First-principles data

[r2SCAN] Rh4CuAl3 (No. 47): lattice parameter a = 2.970 Å, lattice constant b = 4.192 Å, c-axis length = 8.383 Å
[optB88-vdW] YRhAu2 (I4/mmm), neutral Rh interstitial, 36-atom cell: electronic density of states near the Fermi level (within about 0.4 eV) = 0.451 states/eV per atom
[PBEsol] InAl4As4Sb (R3m), neutral Cu interstitial, 40-atom cell (remark: doubtful: the moment doesn't fit the electron count, so bands are partly filled on this k-mesh): M_tot per cell = 0.629 μ_B, maximum spin magnetic moment on a single atom = 0.097 μ_B
[PBEsol] orthorhombic ZnSiN2 (No. 33), substitutional molybdenum impurity at the silicon site, on 1 of 8 sublattice sites: M_tot per cell = 2 μ_B, maximum spin magnetic moment on a single atom = 1.035 μ_B